DFT results

Q: What does transition-state theory on optB88-vdW//r²SCAN+rVV10 (no better than guessing on published processes) give for the initial uptake of Si2H6 with no inhibitor on Si(100) (bare, buckled dimers, p(2×2)) vs. HfO₂ (amorphous, 6.7 OH nm⁻²) (precursor partial pressure 10 Pa) (remark: r2SCAN+rVV10 missed its lab check on sticking probabilities; first steps on ideal surfaces, not a film's selectivity; one patch of a glass that a learned potential made; the limits are for a further step that takes 1 s or no time; this approach missed its lab check on selectivity)?
A: The lower limit of log10 of the uptake rate on bare Si over that on HfO2 (500 °C) is 1.8, the lower limit of log10 of the uptake rate on bare Si over that on HfO2 (600 °C) is 1.5, the upper limit of log10 of the uptake rate on bare Si over that on HfO2 (500 °C) is 3.6 and the upper limit of log10 of the uptake rate on bare Si over that on HfO2 (600 °C) is 3.2.